Calculated properties

c-C(CH3)(NCH3)N(CH3)SiH/Co(0001) by rev-vdW-DF2 (remark: some starts fell apart, so it may be short-lived) -> shortest bond from adsorbate N to surface Co 1.96 Å, shortest bond from adsorbate C to surface Co 2.09 Å, shortest bond from adsorbate Si to surface Co 2.15 Å, shortest bond from adsorbate H to surface Co 1.59 Å, longest C-N bond length within the adsorbate 1.49 Å, C-C bond length within the adsorbate 1.53 Å
tmeda adsorbed on Si-terminated CoSi2(111) precovered with 2.7 Co per nm², 1.12 nm² cell, tmeda: tetramethylethylenediamine by rev-vdW-DF2 -> shortest bond from adsorbate N to surface Co 2.08 Å, longest C-N bond length within the adsorbate 1.50 Å, C-C bond length within the adsorbate 1.53 Å
NH3(ads) on CoAl(110) with Al/Co termination by rev-vdW-DF2 -> shortest bond from adsorbate N to surface Co 2.06 Å, longest N-H bond length within the adsorbate 1.03 Å